Computed values

| crystal | space group | case | functional | result |
|---|---|---|---|---|
| WMo2Si6 | C222 | - | DFT (PBEsol) | longest distance from Mo to its first shell of neighbours 2.667 Å |
| orthorhombic molybdic anhydride (MoO3) | No. 63 | - | rev-vdW-DF2 | longest distance from Mo to its first shell of neighbours 1.679 Å |
| orthorhombic MoW2O9 | No. 65 | +2.4% biaxial strain parallel to (001) | DFT (PBEsol) | longest distance from Mo to its first shell of neighbours 1.935 Å; strain normal to the (001) plane -0.272 % |
| W2Mo3 | C2/m | +1% uniaxial strain along [001] | DFT (r2SCAN) | longest distance from Mo to its first shell of neighbours 2.769 Å; mean transverse strain -0.309 % |